- rhombohedral CdBi$_{2}$Te$_{4}$ (#166): hybrid DFT (HSE06) theoretical direct gap E$_{g}$^dir 0.96 eV
- rhombohedral TiIn$_{2}$CdO$_{6}$ (#146): hybrid DFT (HSE06) theoretical direct gap E$_{g}$^dir 3.84 eV
- Y2GaRuO6 (P21/c): hybrid DFT (HSE06) theoretical direct gap E$_{g}$^dir 2.04 eV
- orthorhombic CdAs (#61): hybrid DFT (HSE06) theoretical direct gap E$_{g}$^dir 0.89 eV